DFT results

Calculations on 15R-SiC (+1.5% (0001) biaxial strain) with GGA-PBEsol yield an effective mass of electrons of 0.34 m_0. In the lab, unstrained SiC (15R, R3m) shows an electron mass of 1 m_e.

With r²SCAN, we obtain for bixbyite-type Al2O3 an effective mass of electrons of 0.40 m_0.

Calculations on Sr2ZrPbO6 (No. 83) (keeping the Sr2ZrSnO6 lattice) with vdW-DF-C09 yield an effective mass of electrons of 0.33 m_0.

With r²SCAN, we obtain for cubic SrSnO3 an effective mass of electrons of 0.23 m_0.

Calculations on Pb5CdSe6 (No. 12) with GGA-PBEsol (remark: doubtful) yield an effective mass of electrons of 0.17 m_0.

With GGA-PBE, we obtain for half-Heusler ZrCoAs (remark: doubtful) an effective mass of electrons of 2.34 m_0.

Calculations on Sr3ZrTi2O9 (No. 164) ([11-20], [0001] shear strain component = +1.5%) with optB88-vdW yield an effective mass of electrons of 0.62 m_0.

With r²SCAN, we obtain for ordered Cd0.25Hg0.25Zn0.5S (No. 8) (-2.4% (010) biaxial strain) an effective mass of electrons of 0.15 m_0.

Calculations on ordered W0.5Mo0.5O2 (No. 8) (at 1 GPa) with rev-vdW-DF2 (remark: doubtful) yield an effective mass of electrons of 0.64 m_0.

With GGA-PBEsol, we obtain for ordered CsTa0.5Nb0.5O3 (No. 123) (remark: doubtful) an effective mass of electrons of 0.40 m_0.

Calculations on NaBiHf2O6 (R3) with r²SCAN+rVV10 yield an effective mass of electrons of 0.57 m_0.

Calculations on KSrCO3F (P-6m2) (on the lattice of KCaCO3F) with GGA-PBE yield an effective mass of electrons of 0.61 m_0.

Calculations on ordered GaP0.2As0.6Sb0.2 (No. 8) with LAK yield an effective mass of electrons of 0.08 m_0.

Calculations on ordered Ge0.5Si0.5O2 (No. 65) with PBE+D3 yield an effective mass of electrons of 0.31 m_0.

With LDA, we obtain for ordered Cd0.5Zn0.5S0.5Se0.5 (No. 156) (+3.6% [0001] uniaxial strain) (remark: doubtful: the gap is so narrow that the bands may be inverted) an effective mass of electrons of 0.06 m_0.

With WC, we obtain for Bi2RuTiO6 (No. 148) (remark: doubtful: the gap is so narrow that the bands may be inverted) an effective mass of electrons of 0.26 m_0.

With GGA-PBE, we obtain for TaO2F (P4/mmm) (remark: doubtful) an effective mass of electrons of 0.53 m_0.

Calculations on YTaO4 (No. 65) with r²SCAN (remark: doubtful) yield an effective mass of electrons of 0.89 m_0.

Calculations on ordered W0.25Mo0.75S2 (No. 25) with rev-vdW-DF2 (remark: doubtful) yield an effective mass of electrons of 0.70 m_0.

Calculations on InGa2AlAs4 (Cm) (-0.75% uniaxial strain along [001]) with TASK (remark: doubtful) yield an effective mass of electrons of 0.19 m_0.

Calculations on NaAlTe2 (No. 140) (+3% [100] uniaxial strain) with PBE+D4 yield an effective mass of electrons of 0.28 m_0.

Calculations on SnSi7C8 (P3m1) with GGA-PBE yield an effective mass of electrons of 0.39 m_0.

With AM05, we obtain for ZrSn3S8 (No. 166) (-0.8% [0001] uniaxial strain) an effective mass of electrons of 0.48 m_0.

Calculations on Sc2AlN3 (No. 71) (+3% (001) biaxial strain) with GGA-PBEsol (remark: doubtful) yield an effective mass of electrons of 0.32 m_0.